Within GGA-PBEsol, a 5-atom Fe cluster on Rh(111) (unreacted with the surface) (remark: the same calculation in r2SCAN+rVV10 missed its lab check; its magnetic state differs between methods) is found to have a heaped or upright form energy, taken relative to the flat-lying form of 0.89 eV.
Within RPBE, a 4-atom Fe cluster on TiN(111) capped by 1 ML O occupying the N sites of the following layer (not reacted with the substrate) (remark: the same calculation in r2SCAN+rVV10 missed its lab check; an idealized termination) is found to have a heaped or upright form energy, taken relative to the flat-lying form of -0.12 eV.
Within GGA-PBEsol, Zn cluster with 6 atoms on Cu(111) (not reacted with the substrate) (remark: the same calculation in r2SCAN+rVV10 missed its lab check; a larger cell may hold a lower, longer shape) is found to have a heaped or upright form energy, taken relative to the flat-lying form of 0.09 eV.
Within HSE06+D3(BJ)//r²SCAN+rVV10, Fe_4 cluster on β-Si3N4(10-10) with 4.5 NH2 and 4.5 NH groups per nm² (not reacted with the substrate) (remark: the same calculation in r2SCAN+rVV10 missed its lab check; an atom lies within the surface; rests on an intact structure that is metastable against reacting with the surface; the flat form may be barely stable, or a saddle; the flat form isn't level) is found to have a heaped or upright form energy, taken relative to the flat-lying form of -0.35 eV.
Within GGA-PBEsol, a supported Sb_3 cluster on bare RuAl(110) (not reacted with the substrate) (remark: the same calculation in r2SCAN+rVV10 missed its lab check) is found to have a heaped or upright form energy, taken relative to the flat-lying form of 2.70 eV.
a supported Mg_3 cluster on bare AlN(10-10) (not reacted with the substrate) was studied in r²SCAN+rVV10 (remark: this method missed its lab check), where its heaped or upright form energy, taken relative to the flat-lying form equals 0.17 eV.
W_2 on bare La2O3(0001) (hexagonal phase) (not reacted with the substrate) was studied in HSE06+D3(BJ)//r²SCAN+rVV10 (remark: the same calculation in r2SCAN+rVV10 missed its lab check), where its heaped or upright form energy, taken relative to the flat-lying form equals 1.86 eV.
Mn_2 cluster on the bare buckled-dimer Si(100) surface in its p(2×2) cell (not reacted with the substrate) was studied in GGA-PBEsol (remark: the same calculation in r2SCAN+rVV10 missed its lab check; may include a change of the surface itself; an atom lies within the surface), where its heaped or upright form energy, taken relative to the flat-lying form equals 0.54 eV.
Within r²SCAN+rVV10, Nb_5 on clean tetragonal W2N(001) (β-Mo2N structure) (not reacted with the substrate) (remark: this method missed its lab check; rests on an intact structure that is metastable against reacting with the surface; the program warned about an electronic state; the slab's magnetism may be an artefact; the surface is metastable, as it has a lower form) is found to have a heaped or upright form energy, taken relative to the flat-lying form of 0.27 eV.
Within GGA-PBEsol, a 6-atom Pd cluster on bare TaC(100) (unreacted with the surface) (remark: the same calculation in r2SCAN+rVV10 missed its lab check) is found to have a heaped or upright form energy, taken relative to the flat-lying form of 0.28 eV.
Within RPBE, a 5-atom Pt cluster on bare NiAl(110) (unreacted with the surface) (remark: the same calculation in r2SCAN+rVV10 missed its lab check; a larger cell may hold a lower, longer shape; rests on an intact structure that is metastable against reacting with the surface) is found to have a heaped or upright form energy, taken relative to the flat-lying form of 0.79 eV.
Re_6/ML-MoTe2 (ML = monolayer) (not reacted with the substrate) was studied in HSE06+D3(BJ)//r²SCAN+rVV10 (remark: the same calculation in r2SCAN+rVV10 missed its lab check; rests on an intact structure that is metastable against reacting with the surface; the program warned about an electronic state), where its heaped or upright form energy, taken relative to the flat-lying form equals -3.06 eV.
a 4-atom Mg cluster on bare monoclinic HfO2(-111) (unreacted with the surface) was studied in HSE06+D3(BJ)//r²SCAN+rVV10 (remark: the same calculation in r2SCAN+rVV10 missed its lab check; the flat form isn't level), where its heaped or upright form energy, taken relative to the flat-lying form equals 0.21 eV.
Zn cluster with 6 atoms on Mo(110) (not reacted with the substrate) was studied in RPBE (remark: the same calculation in r2SCAN+rVV10 missed its lab check), where its heaped or upright form energy, taken relative to the flat-lying form equals 0.80 eV.
a supported Bi_5 cluster on bare GaAs(110) (not reacted with the substrate) was studied in GGA-PBEsol (remark: the same calculation in r2SCAN+rVV10 missed its lab check; the flat form isn't level), where its heaped or upright form energy, taken relative to the flat-lying form equals -0.16 eV.
Within r²SCAN+rVV10, In cluster with 4 atoms on Ag(111) (not reacted with the substrate) (remark: this method missed its lab check; a larger cell may hold a lower, longer shape) is found to have a heaped or upright form energy, taken relative to the flat-lying form of 0.73 eV.
Within GGA-PBEsol, Pd_6 on bare wz-ZnO(10-10) (not reacted with the substrate) (remark: the same calculation in r2SCAN+rVV10 missed its lab check) is found to have a heaped or upright form energy, taken relative to the flat-lying form of -0.33 eV.
a 5-atom Bi cluster on bare MgO(100) (unreacted with the surface) was studied in GGA-PBEsol (remark: the same calculation in r2SCAN+rVV10 missed its lab check; the flat form isn't level), where its heaped or upright form energy, taken relative to the flat-lying form equals -0.76 eV.
Within HSE06+D3(BJ)//r²SCAN+rVV10, Nb_6/ML-MoSe2 (ML = monolayer) (not reacted with the substrate) (remark: the same calculation in r2SCAN+rVV10 missed its lab check) is found to have a heaped or upright form energy, taken relative to the flat-lying form of -2.41 eV.
a supported Pd_3 cluster on bare ZrN(100) (not reacted with the substrate) was studied in RPBE (remark: the same calculation in r2SCAN+rVV10 missed its lab check; the program warned about an electronic state; the flat form isn't level), where its heaped or upright form energy, taken relative to the flat-lying form equals 0.02 eV.
a supported Ti_5 cluster on bare GaN(10-10) (not reacted with the substrate) was studied in GGA-PBEsol (remark: the same calculation in r2SCAN+rVV10 missed its lab check; rests on an intact structure that is metastable against reacting with the surface), where its heaped or upright form energy, taken relative to the flat-lying form equals 0.07 eV.
Within GGA-PBEsol, a supported Zn_2 cluster on bare InP(110) (not reacted with the substrate) (remark: the same calculation in r2SCAN+rVV10 missed its lab check) is found to have a heaped or upright form energy, taken relative to the flat-lying form of 0.54 eV.
Mn cluster with 5 atoms on Ta(110) (not reacted with the substrate) was studied in GGA-PBEsol (remark: the same calculation in r2SCAN+rVV10 missed its lab check; its magnetic state differs between methods), where its heaped or upright form energy, taken relative to the flat-lying form equals 0.96 eV.
Within r²SCAN+rVV10, a supported Cu_6 cluster on bare IrO2(110) (not reacted with the substrate) (remark: this method missed its lab check; the program warned about an electronic state; the thin slab distorts) is found to have a heaped or upright form energy, taken relative to the flat-lying form of 0.73 eV.
SiO2(101)-supported In_4 (α-cristobalite phase, 2.4 –OSiMe3 and 2.4 –OH per nm² of surface) (not reacted with the substrate) was studied in rev-vdW-DF2 (remark: the same calculation in r2SCAN+rVV10 missed its lab check; may include a change of the surface itself; an atom lies within the surface; the flat form isn't level), where its heaped or upright form energy, taken relative to the flat-lying form equals -0.12 eV.